Compound & Case & Theory & Remark & Mean length of the S atom's bonds to the host (in the top atomic layer) [Å] \\
\hline
clean diamond(001)-2×1 & neutral S atom on C's site, 1.01 nm² cell & r2SCAN+rVV10 & a carrier lies partly on the slab's underside; the reference's carrier lies at the surface, so it depends on that one's depth & 1.84 \\